Calculated properties

[r2SCAN molecular dynamics] initially bare Al(111), then modified (added O: 7.3 per nm²), recoil ejection of Al from the surface, kick along the outward normal to the Al atom, which has 8 Al-Al and 2 Al-O bonds to the surface and lies 0.70 Å below the highest atom, 0.83 nm² cell at 0 K, one trajectory after a recoil of 7.078 eV: aluminum height increase Δh at 64.46 fs = 3.55 Å, aluminum height increase Δh at 81.3 fs = 4.07 Å, aluminum height increase Δh at 102.3 fs = 4.56 Å, aluminum height increase Δh at 126.3 fs = 5.04 Å